CuAu-I AlAs₂Ga, Ag substituting for Ga (Ag_Ga), atomically ordered alloy by DD-RSH-CAM -> distance from the Ag atom to its nearest neighbour, As (charge +1) 2.58 Å, displacement of the Ag atom from the lattice site (charge +1) 0.04 Å, distance from the Ag atom to its nearest neighbour, As (charge 0) 2.53 Å, displacement of the Ag atom from the lattice site (charge 0) 0.02 Å, distance from the Ag atom to its nearest neighbour, As (charge -1) 2.54 Å, displacement of the Ag atom from the lattice site (charge -1) 0.00 Å
ZB AsIn, interstitial Ag atom (Agᵢ) by HSE06 hybrid DFT -> distance from the Ag atom to its nearest neighbour, As (charge +1) 2.69 Å